Simulation summary

crystal, space group, method, remark, energy of mixing from Li3MgO and Li3CoO in the Pm-3m structure [meV/atom]
trigonal Li9Mg2CoO3, P-3m1, r2SCAN-L, doubtful: it includes the strain energy of another functional's geometry, -30.19